{"formula": "V_S–Cl complex near the a-HfO2/1L-WS2 interface", "case": "1.5 Å from interface 1 in monolayer WS2", "xc": "HSE06+D3(BJ)", "remark": "one site in one model; a metastable level; includes a wider rearrangement of the stack; its depth differs with its charge; this method missed its lab check", "(0/-1) charge transition level above the VBM of monolayer WS2 [eV]": 1.36}